Calculated properties

We ran r2SCAN+rVV10 on melt-quenched amorphous Hf₀.₅₁Ta₀.₄₉O₂.₂₄₅ (remark: a learned potential made the glass) and found that its constant-volume specific heat (harmonic approximation, 500 K) is 0.332 J g⁻¹ K⁻¹ and its constant-volume specific heat (harmonic approximation, 600 K) is 0.343 J g⁻¹ K⁻¹.

We ran r2SCAN+rVV10 on amorphous Si77B23 oxynitride with 48% N (remark: a learned potential made the glass) and found that its constant-volume specific heat (harmonic approximation, 100 K) is 0.215 J g⁻¹ K⁻¹, its constant-volume specific heat (harmonic approximation, 150 K) is 0.370 J g⁻¹ K⁻¹, its constant-volume specific heat (harmonic approximation, 200 K) is 0.510 J g⁻¹ K⁻¹, its constant-volume specific heat (harmonic approximation, 250 K) is 0.632 J g⁻¹ K⁻¹, its constant-volume specific heat (harmonic approximation, 300 K) is 0.738 J g⁻¹ K⁻¹ and its constant-volume specific heat (harmonic approximation, 400 K) is 0.900 J g⁻¹ K⁻¹.